First-principles data

We ran HSE06 on r2SCAN geometries on Zr on Si's site at the 30° Shockley partial in cubic Si (space group Fd-3m) (Burgers vector 1/6⟨112⟩, line along ⟨110⟩, glide plane (111), core structure: glide set, with its core atoms paired along the line, one defect per 15.4 Å of line) (remark: not checked against measurements) and found that its equilibrium charge state q at the dislocation core for EF = E_VBM + Eg/2 is 0.00 e and its most stable charge state in the bulk with the Fermi level at mid-gap is 0.00 e.